{"formula": "strontium magnesium tetrafluoride", "sg": "P21", "xc": "r2SCAN+D3", "lattice parameter along the a axis [angstrom]": 7.425, "length of lattice vector b [angstrom]": 16.843, "unit-cell edge length c [angstrom]": 7.775, "β [degrees]": 105.03}